Simulation summary

| crystal | space group | system | method | result |
|---|---|---|---|---|
| Ta5B6 | Cmmm | - | r2SCAN meta-GGA | highest mode slope 4.0 cm-1/GPa; highest mode Gruneisen parameter 1.57; least Gruneisen parameter of modes from 50 cm-1 1.31; bulk modulus 305 GPa |
| Sr6SeS5 | C2/m | at T = 600 K | r2SCAN+rVV10 | median free path (heat carriers) 32 nm; median speed (heat carriers) 2.6 km/s; median lifetime (heat carriers) 13 ps |